Computed values

- In2GaSb3 (P3m1, #156), neutral interstitial copper atom, 24-atom cell, μ_i = μ_i(pure element): SevenNet-0 (machine-learned potential) formation energy 0.90 eV